First-principles data

Ba2PtNiS6 in No. 225, external pressure of 2 GPa by TM -> volume per atom 20.4 Å3/atom